Task: estimate the r2SCAN result for Hf3Zr3FeBi2 [P-62m].
Answer: DOS near E_F (about ±0.4 eV) 0.851 states/eV per atom

Q: What does TM give for PtIn2 [Fm-3m]?
A: The DOS near E_F (about ±0.4 eV) is 0.417 states/eV per atom.

Task: estimate the r2SCAN result for Sc6IrTe2 [P-62m].
Answer: DOS near E_F (about ±0.4 eV) 0.959 states/eV per atom

Task: estimate the r2SCAN result for UAu2Sn [#166].
Answer: DOS near E_F (about ±0.4 eV) 0.629 states/eV per atom and largest local magnetic moment (spin contribution) 2.504 Bohr magnetons

Task: estimate the TM result for La substituting for Ba in BaPt2Zn2 [I4/mmm] (1 in 5).
Answer: DOS near E_F (about ±0.4 eV) 0.405 states/eV per atom

Task: estimate the r2SCAN result for an arsenic dopant on a tin site (AsSn) in MgLaSn [#194] (1 out of 12).
Answer: DOS near E_F (about ±0.4 eV) 0.299 states/eV per atom

Q: What does rVV10 give for TiMo3S7Se [#6]?
A: The DOS near E_F (about ±0.4 eV) is 0.352 states/eV per atom.

Q: What does v2-sregTM give for Zr4VCN4 [P1]?
A: The DOS near E_F (about ±0.4 eV) is 0.401 states/eV per atom.

Task: estimate the PBEsol result for a neutral nitrogen monovacancy (VN) in anti-ReO3-type trisodium nitride (supercell of 32 atoms).
Answer: DOS near E_F (about ±0.4 eV) 0.248 states/eV per atom

Task: estimate the HSE06 result for a cobalt dopant on a silicon site (CoSi) (next to 2 Si and 6 Zr) in zirconium disilicide [#15] (1 out of 20).
Answer: DOS near E_F (about ±0.4 eV) 0.187 states/eV per atom, spin polarisation near the Fermi level -0.95 %, net μ_spin per cell 1.933 Bohr magnetons and largest local magnetic moment (spin contribution) 1.874 Bohr magnetons

Q: What does HSE06 give for a copper dopant on a palladium site (CuPd) (site 2 of 3) in SrPd12 [#71] (1 out of 24)?
A: The DOS near E_F (about ±0.4 eV) is 0.805 states/eV per atom.

Q: What does r2SCAN give for Ag substituting for Ni in δ-Al3Ni2 [P-3m1] (1 in 12)?
A: The DOS near E_F (about ±0.4 eV) is 0.258 states/eV per atom.

Q: What does HSE06 give for a copper dopant on a silver site (CuAg) (next to 2 Ag, 4 Al and 6 Zn) in Ag3Zn4Al2 [#12] (1 out of 12)?
A: The DOS near E_F (about ±0.4 eV) is 0.239 states/eV per atom.

Q: What does r2SCAN give for CaScZn4 [#216]?
A: The DOS near E_F (about ±0.4 eV) is 0.482 states/eV per atom.

Q: What does LAK give for a neutral gold monovacancy (VAu) (next to 6 Sb) in Au4GeSb3 [#221] (supercell of 32 atoms)?
A: The DOS near E_F (about ±0.4 eV) is 0.426 states/eV per atom.

Q: What does PBEsol give for a neutral yttrium self-interstitial (Y_i) in YRu6As4 [#187] (supercell of 33 atoms) (remark: doubtful: the average over energy may be far from the value at the Fermi level itself, and can even change the other way)?
A: The DOS near E_F (about ±0.4 eV) is 0.494 states/eV per atom.